Simulation summary

[r2SCAN+rVV10] individual iron atom adsorbed on Si(111) whose outermost atoms are each terminated by one chlorine atom (remark: the adatom is metastable, as it's lower once it enters or rearranges the surface): closest Si separation at the energetically most favourable adsorption site = 2.32 Å, adatom height at the lowest-energy site, relative to the outermost atom of the clean surface = -1.51 Å, Bader charge at the most stable site = 0.34 e, magnitude of the Hirshfeld atomic spin population N↑ − N↓ of the adatom at the minimum-energy site = 2.05 Bohr magnetons